Relaxed structures from a DFT study of ZrCp(NMe2)3 adsorbed on Ge(100)-(2×1), with one OH and one H on each dimer, and every OH on the same side of the row

They can include metastable forms and reference structures, such as a clean host or a free molecule. Learned potentials proposed many of the starting structures, and made any amorphous part.

A slab (C11Ge56H47N3O4Zr), relaxed in r2SCAN+rVV10 with the first 32 atoms held:
122
Lattice="11.3135 0 0 0 11.3135 0 0 0 35" pbc="T T F"
H 3.679 0.85 5.012
H 9.329 0.845 5
H 4.81 1.982 5.005
H 10.466 1.981 5.005
H 0.845 3.673 5
H 6.507 3.678 5.011
H 1.98 4.81 5.005
H 7.639 4.811 5.005
H 3.673 6.502 5
H 9.335 6.507 5.012
H 4.809 7.638 5.005
H 10.467 7.639 5.005
H 0.85 9.335 5.012
H 6.502 9.33 5
H 1.982 10.467 5.005
H 7.637 10.466 5.005
Ge 2.828 0 5.94
Ge 8.485 0 5.94
Ge 0 2.828 5.94
Ge 5.657 2.828 5.94
Ge 2.828 5.657 5.94
Ge 8.485 5.657 5.94
Ge 0 8.485 5.94
Ge 5.657 8.485 5.94
Ge 1.414 1.414 7.354
Ge 7.071 1.414 7.354
Ge 4.243 4.243 7.354
Ge 9.899 4.243 7.354
Ge 1.414 7.071 7.354
Ge 7.071 7.071 7.354
Ge 4.243 9.899 7.354
Ge 9.899 9.899 7.354
Ge 2.803 2.852 8.747
Ge 5.699 11.268 8.748
Ge 11.289 0.02 8.769
Ge 8.509 2.812 8.764
Ge 0.004 5.65 8.758
Ge 5.637 5.678 8.765
Ge 2.837 8.475 8.772
Ge 8.472 8.502 8.759
Ge 4.255 1.399 10.032
Ge 7.102 4.27 10.1
Ge 9.885 7.072 10.117
Ge 1.383 9.892 10.128
Ge 1.39 4.241 10.222
Ge 4.25 7.088 10.248
Ge 9.892 1.408 10.264
Ge 7.085 9.875 10.258
Ge 2.854 0.012 11.424
Ge 5.692 2.786 11.38
Ge 8.476 5.694 11.526
Ge 11.269 8.478 11.528
Ge 2.799 5.66 11.649
Ge 11.288 2.857 11.704
Ge 5.721 8.433 11.727
Ge 8.492 11.288 11.733
Ge 4.328 4.161 12.833
Ge 4.224 9.971 12.935
Ge 1.517 1.398 12.958
Ge 7.002 1.484 12.993
Ge 1.319 7.094 13.025
Ge 9.816 4.334 13.053
Ge 9.946 9.831 13.14
Ge 7.246 7.07 13.156
Ge 0.691 10.761 14.134
Ge 5.117 0.529 14.225
Ge 3.414 2.357 14.156
Ge 6.123 5.096 14.162
Ge 2.4 8.954 14.165
Ge 7.93 3.348 14.262
Ge 10.811 6.15 14.38
Ge 9.157 8.047 14.723
H 6.05 7.531 15.51
H 5.402 0.192 15.698
H 8.26 2.966 15.716
H 2.723 8.71 15.656
H 6.488 9.245 15.696
O 3.159 3.11 15.788
O 5.426 5.33 15.816
H 0.002 5.675 15.756
H 7.806 11.22 15.837
H 4.7 4.7 15.949
O 0.528 11.083 15.945
H 7.947 5.795 16.012
C 6.576 8.252 16.139
H 10.915 9.558 16.094
O 10.265 8.842 16.242
N 7.988 7.913 16.347
H 2.685 2.539 16.4
H 1.343 10.814 16.384
C 8.113 6.519 16.819
H 10.113 0.702 16.927
C 8.02 11.266 16.896
H 6.064 8.247 17.107
H 9.116 6.347 17.22
H 0.9 8.314 17.421
C 9.232 0.394 17.467
H 7.374 6.318 17.593
H 6.135 10.542 17.837
C 7.144 10.906 17.948
Zr 9.092 9.213 18.029
C 0.941 8.652 18.455
H 1.611 9.53 18.513
C 9.115 0.293 18.871
H 1.426 7.86 19.047
N 10.934 8.943 18.962
C 7.824 11.113 19.169
N 8.079 8.045 19.444
H 6.185 8.973 19.514
H 9.883 0.539 19.589
H 6.138 7.207 19.577
H 8.199 5.94 19.723
H 9.755 6.795 19.705
C 6.706 8.097 19.897
C 8.713 6.869 20.017
H 7.432 10.917 20.156
C 11.009 9.27 20.374
H 0.325 10.155 20.558
H 10.017 9.465 20.787
H 0.133 8.439 20.95
H 6.648 8.122 20.997
H 8.686 6.909 21.117

A slab (C11Ge56H47N3O4Zr), relaxed in r2SCAN+rVV10 with the first 32 atoms held:
122
Lattice="11.3135 0 0 0 11.3135 0 0 0 35" pbc="T T F"
H 3.679 0.85 5.012
H 9.329 0.845 5
H 4.81 1.982 5.005
H 10.466 1.981 5.005
H 0.845 3.673 5
H 6.507 3.678 5.011
H 1.98 4.81 5.005
H 7.639 4.811 5.005
H 3.673 6.502 5
H 9.335 6.507 5.012
H 4.809 7.638 5.005
H 10.467 7.639 5.005
H 0.85 9.335 5.012
H 6.502 9.33 5
H 1.982 10.467 5.005
H 7.637 10.466 5.005
Ge 2.828 0 5.94
Ge 8.485 0 5.94
Ge 0 2.828 5.94
Ge 5.657 2.828 5.94
Ge 2.828 5.657 5.94
Ge 8.485 5.657 5.94
Ge 0 8.485 5.94
Ge 5.657 8.485 5.94
Ge 1.414 1.414 7.354
Ge 7.071 1.414 7.354
Ge 4.243 4.243 7.354
Ge 9.899 4.243 7.354
Ge 1.414 7.071 7.354
Ge 7.071 7.071 7.354
Ge 4.243 9.899 7.354
Ge 9.899 9.899 7.354
Ge 11.291 0.017 8.762
Ge 8.493 2.8 8.761
Ge 2.811 2.853 8.759
Ge 0.034 5.644 8.757
Ge 5.633 5.675 8.763
Ge 2.84 8.455 8.762
Ge 8.466 8.509 8.758
Ge 5.683 11.305 8.761
Ge 4.261 1.44 10.096
Ge 7.051 4.226 10.098
Ge 9.92 7.088 10.082
Ge 1.399 9.883 10.097
Ge 9.886 1.403 10.248
Ge 1.432 4.256 10.249
Ge 7.074 9.906 10.245
Ge 4.229 7.058 10.255
Ge 8.527 5.626 11.396
Ge 2.87 11.281 11.408
Ge 5.627 2.861 11.53
Ge 11.291 8.5 11.512
Ge 0.003 2.833 11.66
Ge 5.655 8.481 11.674
Ge 8.474 11.31 11.729
Ge 2.836 5.65 11.756
Ge 1.511 1.334 12.881
Ge 7.169 6.972 12.88
Ge 6.986 1.487 13.028
Ge 9.849 4.309 12.98
Ge 1.331 7.143 13.039
Ge 4.19 9.967 13.001
Ge 9.93 9.834 13.102
Ge 4.306 4.198 13.161
Ge 0.581 10.834 14.201
Ge 5.136 0.503 14.293
Ge 3.306 2.231 14.271
Ge 8.011 3.332 14.251
Ge 6.305 5.179 14.276
Ge 10.781 6.16 14.28
Ge 8.955 7.89 14.266
Ge 2.314 9.025 14.251
H 5.487 0.109 15.737
H 8.439 2.958 15.679
H 11.127 5.757 15.724
H 2.659 8.741 15.72
O 0.408 0.29 15.84
O 2.633 2.496 15.922
O 6.249 5.987 15.866
O 8.328 8.183 15.921
H 1.91 1.864 16.066
H 7.62 7.529 16.076
H 2.771 4.889 16.207
H 2.337 6.596 16.487
H 0.031 11.007 16.494
H 4.021 6.082 16.601
H 6.085 2.792 16.724
H 6.096 5.37 16.673
C 2.987 5.774 16.821
H 5.462 8.767 16.986
H 4.457 3.139 17.334
H 3.849 8.236 17.489
C 5.516 3.137 17.603
H 8 4.121 17.598
H 1.182 4.176 17.93
C 4.819 8.573 17.859
N 5.953 4.458 18.026
N 2.797 5.489 18.236
H 0.725 5.86 18.223
H 5.667 2.377 18.386
C 7.352 4.445 18.424
H 4.66 9.535 18.371
C 1.442 5.075 18.506
H 7.378 8.329 18.565
H 7.678 5.448 18.714
N 5.406 7.591 18.747
Zr 4.612 5.722 19.122
H 7.537 3.762 19.269
C 6.626 8.104 19.335
H 1.305 4.86 19.565
H 6.444 9.034 19.897
H 7.066 7.381 20.026
H 2.88 3.533 20.731
H 5.528 3.142 20.776
C 5.017 4.064 21.014
C 3.623 4.269 20.999
C 3.375 5.619 21.347
C 5.635 5.285 21.382
H 2.406 6.094 21.409
H 6.698 5.45 21.482
C 4.619 6.245 21.596
H 4.768 7.277 21.874

A slab (C11Ge56H47N3O4Zr), relaxed in r2SCAN+rVV10 with the first 32 atoms held:
122
Lattice="11.3135 0 0 0 11.3135 0 0 0 35" pbc="T T F"
H 3.679 0.85 5.012
H 9.329 0.845 5
H 4.81 1.982 5.005
H 10.466 1.981 5.005
H 0.845 3.673 5
H 6.507 3.678 5.011
H 1.98 4.81 5.005
H 7.639 4.811 5.005
H 3.673 6.502 5
H 9.335 6.507 5.012
H 4.809 7.638 5.005
H 10.467 7.639 5.005
H 0.85 9.335 5.012
H 6.502 9.33 5
H 1.982 10.467 5.005
H 7.637 10.466 5.005
Ge 2.828 0 5.94
Ge 8.485 0 5.94
Ge 0 2.828 5.94
Ge 5.657 2.828 5.94
Ge 2.828 5.657 5.94
Ge 8.485 5.657 5.94
Ge 0 8.485 5.94
Ge 5.657 8.485 5.94
Ge 1.414 1.414 7.354
Ge 7.071 1.414 7.354
Ge 4.243 4.243 7.354
Ge 9.899 4.243 7.354
Ge 1.414 7.071 7.354
Ge 7.071 7.071 7.354
Ge 4.243 9.899 7.354
Ge 9.899 9.899 7.354
Ge 11.289 0.019 8.761
Ge 8.492 2.803 8.762
Ge 2.811 2.851 8.759
Ge 0.031 5.643 8.758
Ge 5.635 5.674 8.763
Ge 2.841 8.454 8.759
Ge 8.465 8.51 8.757
Ge 5.683 11.306 8.761
Ge 4.261 1.439 10.098
Ge 7.051 4.226 10.104
Ge 9.915 7.087 10.082
Ge 1.401 9.885 10.088
Ge 9.884 1.405 10.248
Ge 1.427 4.249 10.248
Ge 7.077 9.91 10.244
Ge 4.231 7.057 10.252
Ge 8.524 5.629 11.407
Ge 2.868 11.278 11.406
Ge 5.626 2.86 11.534
Ge 11.294 8.502 11.497
Ge 8.474 0.002 11.734
Ge 11.31 2.828 11.668
Ge 2.834 5.644 11.743
Ge 5.656 8.486 11.669
Ge 1.508 1.323 12.884
Ge 7.165 6.986 12.889
Ge 6.984 1.489 13.04
Ge 9.842 4.305 12.992
Ge 1.33 7.138 13.015
Ge 4.189 9.963 12.998
Ge 9.945 9.839 13.09
Ge 4.299 4.202 13.158
Ge 8.972 7.901 14.249
Ge 0.608 10.803 14.202
Ge 5.122 0.505 14.29
Ge 3.291 2.24 14.272
Ge 7.996 3.344 14.261
Ge 6.305 5.176 14.266
Ge 10.79 6.161 14.272
Ge 2.333 8.986 14.253
H 5.477 0.097 15.732
H 8.325 3.095 15.744
H 11.156 5.778 15.716
H 2.688 8.658 15.714
O 0.449 0.236 15.851
O 2.601 2.525 15.909
O 6.301 5.905 15.908
O 8.358 8.235 15.904
H 1.889 1.882 16.058
H 7.642 7.599 16.076
H 8.995 0.953 16.306
H 10.616 2.819 16.305
H 4.81 3.513 16.523
H 0.031 10.962 16.489
H 6.381 5.228 16.639
H 6.133 2.385 16.868
C 5.433 3.092 17.327
C 8.865 1.105 17.389
C 10.464 2.879 17.394
H 8.654 5.387 17.435
H 7.844 0.804 17.638
H 10.67 3.904 17.708
N 9.12 2.479 17.764
H 9.552 0.408 17.898
H 11.221 2.225 17.852
H 4.614 5.583 17.918
H 4.742 2.526 17.971
N 6.152 4.133 18.042
H 10.046 6.246 18.09
H 8.415 6.932 18.25
C 8.993 5.999 18.286
C 5.22 5.061 18.67
Zr 7.912 3.539 19.082
H 5.766 5.817 19.242
H 4.522 4.551 19.352
N 8.823 5.297 19.549
H 6.531 0.762 19.724
C 6.972 1.55 20.317
H 9.109 0.938 20.464
H 10.332 6.35 20.573
C 8.327 1.639 20.712
H 5.238 2.891 20.706
C 9.268 6.093 20.664
H 8.713 7.04 20.728
C 6.287 2.676 20.837
C 8.483 2.828 21.459
C 7.218 3.465 21.543
H 9.13 5.555 21.602
H 9.407 3.187 21.886
H 7.009 4.401 22.038

A slab (C11Ge56H47N3O4Zr), relaxed in r2SCAN+rVV10 with the first 32 atoms held:
122
Lattice="11.3135 0 0 0 11.3135 0 0 0 35" pbc="T T F"
H 3.679 0.85 5.012
H 9.329 0.845 5
H 4.81 1.982 5.005
H 10.466 1.981 5.005
H 0.845 3.673 5
H 6.507 3.678 5.011
H 1.98 4.81 5.005
H 7.639 4.811 5.005
H 3.673 6.502 5
H 9.335 6.507 5.012
H 4.809 7.638 5.005
H 10.467 7.639 5.005
H 0.85 9.335 5.012
H 6.502 9.33 5
H 1.982 10.467 5.005
H 7.637 10.466 5.005
Ge 2.828 0 5.94
Ge 8.485 0 5.94
Ge 0 2.828 5.94
Ge 5.657 2.828 5.94
Ge 2.828 5.657 5.94
Ge 8.485 5.657 5.94
Ge 0 8.485 5.94
Ge 5.657 8.485 5.94
Ge 1.414 1.414 7.354
Ge 7.071 1.414 7.354
Ge 4.243 4.243 7.354
Ge 9.899 4.243 7.354
Ge 1.414 7.071 7.354
Ge 7.071 7.071 7.354
Ge 4.243 9.899 7.354
Ge 9.899 9.899 7.354
Ge 11.298 0.016 8.752
Ge 8.495 2.813 8.762
Ge 2.806 2.858 8.75
Ge 0.021 5.646 8.774
Ge 5.631 5.68 8.76
Ge 2.854 8.449 8.763
Ge 8.466 8.499 8.753
Ge 5.687 11.293 8.768
Ge 4.247 1.437 10.076
Ge 7.06 4.253 10.101
Ge 9.895 7.089 10.111
Ge 1.411 9.884 10.077
Ge 9.905 1.417 10.228
Ge 1.446 4.263 10.255
Ge 4.243 7.05 10.271
Ge 7.073 9.865 10.252
Ge 2.862 11.286 11.4
Ge 5.627 2.863 11.48
Ge 8.482 5.657 11.471
Ge 0.006 8.496 11.485
Ge 0.024 2.835 11.66
Ge 5.646 8.462 11.73
Ge 8.511 11.286 11.664
Ge 2.828 5.671 11.777
Ge 1.496 1.305 12.902
Ge 6.986 1.435 12.904
Ge 9.875 4.327 12.975
Ge 4.09 9.901 12.996
Ge 10.003 9.872 13.044
Ge 4.316 4.17 13.148
Ge 7.15 6.979 13.065
Ge 1.383 7.233 13.057
Ge 8.055 3.213 14.144
Ge 5.164 0.447 14.186
Ge 3.349 2.175 14.225
Ge 0.676 10.738 14.234
Ge 10.811 6.205 14.265
Ge 9.028 7.991 14.266
Ge 6.303 5.047 14.378
Ge 2.402 8.935 14.544
H 5.25 8.555 15.351
H 8.514 2.681 15.521
H 5.598 0.151 15.637
H 11.107 5.801 15.728
H 3.646 6.433 15.75
O 0.418 0.101 15.924
O 2.774 2.41 15.937
H 2.968 4.809 15.909
O 8.534 8.479 15.933
H 10.827 0.413 16.03
H 7.556 8.49 15.966
H 2.008 1.829 16.07
O 5.719 8.134 16.081
H 8.361 4.687 16.204
N 6.282 5.211 16.392
C 3.014 5.79 16.396
H 2.011 6.238 16.362
H 6.476 3.08 16.538
H 8.043 6.398 16.526
H 4.807 3.685 16.579
H 3.122 8.615 16.649
C 7.714 5.382 16.745
C 5.829 3.89 16.892
H 4.755 10.246 17.236
H 3.064 10.772 17.376
Zr 5.077 7.011 17.629
N 3.544 5.701 17.746
N 3.397 8.694 17.66
H 7.862 5.175 17.805
C 3.827 10.099 17.784
H 5.85 3.883 17.986
H 1.371 9.186 18.027
H 2.776 3.78 18.084
H 1.79 7.47 18.26
C 2.135 8.492 18.393
C 2.795 4.772 18.555
H 8.046 7.364 18.589
H 1.749 5.093 18.673
H 3.984 10.345 18.835
H 6.49 9.473 18.997
C 7.095 7.344 19.098
C 6.275 8.466 19.32
H 3.239 4.681 19.545
H 2.291 8.671 19.457
H 6.806 5.195 19.65
C 6.433 6.207 19.637
C 5.112 8.028 19.999
C 5.216 6.639 20.205
H 4.29 8.65 20.315
H 4.486 6.017 20.696

A slab (Ge56H24O4), relaxed in r2SCAN+rVV10 with the first 32 atoms held:
84
Lattice="11.3135 0 0 0 11.3135 0 0 0 28" pbc="T T F"
H 3.679 0.85 5.012
H 9.329 0.845 5
H 4.81 1.982 5.005
H 10.466 1.981 5.005
H 0.845 3.673 5
H 6.507 3.678 5.011
H 1.98 4.81 5.005
H 7.639 4.811 5.005
H 3.673 6.502 5
H 9.335 6.507 5.012
H 4.809 7.638 5.005
H 10.467 7.639 5.005
H 0.85 9.335 5.012
H 6.502 9.33 5
H 1.982 10.467 5.005
H 7.637 10.466 5.005
Ge 2.828 0 5.94
Ge 8.485 0 5.94
Ge 0 2.828 5.94
Ge 5.657 2.828 5.94
Ge 2.828 5.657 5.94
Ge 8.485 5.657 5.94
Ge 0 8.485 5.94
Ge 5.657 8.485 5.94
Ge 1.414 1.414 7.354
Ge 7.071 1.414 7.354
Ge 4.243 4.243 7.354
Ge 9.899 4.243 7.354
Ge 1.414 7.071 7.354
Ge 7.071 7.071 7.354
Ge 4.243 9.899 7.354
Ge 9.899 9.899 7.354
Ge 11.294 0.023 8.761
Ge 2.805 2.848 8.76
Ge 8.512 2.817 8.759
Ge 0.012 5.63 8.759
Ge 5.638 5.68 8.761
Ge 2.856 8.473 8.76
Ge 8.462 8.505 8.761
Ge 5.669 11.286 8.761
Ge 4.229 1.402 10.093
Ge 7.086 4.258 10.092
Ge 9.884 7.056 10.091
Ge 1.426 9.912 10.093
Ge 9.907 1.425 10.248
Ge 1.403 4.234 10.248
Ge 4.25 7.079 10.25
Ge 7.063 9.892 10.25
Ge 5.691 2.799 11.416
Ge 0.03 8.451 11.416
Ge 2.809 0.019 11.504
Ge 8.467 5.675 11.504
Ge 8.485 0.005 11.677
Ge 11.309 2.832 11.733
Ge 2.824 5.656 11.677
Ge 5.661 8.481 11.732
Ge 4.341 4.164 12.905
Ge 9.977 9.8 12.904
Ge 7.017 1.485 13.004
Ge 9.817 4.324 13.03
Ge 1.343 7.124 13.004
Ge 4.168 9.974 13.02
Ge 1.465 1.362 13.101
Ge 7.13 7.013 13.097
Ge 3.44 2.332 14.226
Ge 0.495 10.7 14.226
Ge 5.165 0.509 14.267
Ge 7.962 3.342 14.285
Ge 6.148 5.086 14.266
Ge 10.8 6.179 14.285
Ge 9.057 7.993 14.267
Ge 2.319 8.976 14.267
H 5.522 0.171 15.724
H 8.322 2.951 15.726
H 11.192 5.819 15.726
H 2.656 8.62 15.724
O 3.256 3.088 15.867
O 5.542 5.445 15.911
O 8.695 8.598 15.911
O 11.055 10.882 15.868
H 4.828 4.826 16.123
H 9.312 9.312 16.127
H 3.103 2.442 16.563
H 0.389 11.021 16.567
